Calculated properties

At the r2SCAN meta-GGA level, TiPd<sub>2</sub>Pt<sub>3</sub> (space group #65) shows a volume of 15.0 Å³ per atom.